Simulation summary

Q: What does HSE06 give for a pair made of oxygen substituting for nitrogen and a gallium vacancy in wurtzite GaN in P63mc (charge +1, spin 3/2, about Cs symmetry, nucleus: N with 4 Ga at 1.94 to 1.96 Å, 2.98 Å from the atom with the most spin, mean of 2 alike) (remark: a state with opposed spins is lower; the ground state is unsure)?
A: The ¹⁴N isotropic hyperfine coupling constant is 1.67 MHz, the nitrogen-14 anisotropic hyperfine parameter (A∥ − a)/2 is 0.82 MHz, the ¹⁴N NQCC is 0.13 MHz, the asymmetry parameter η is 0.77, the atomic spin population (Voronoi partitioning) is 0.043 electrons and the PAW-sphere s spin population of the atom is 0.002 electrons.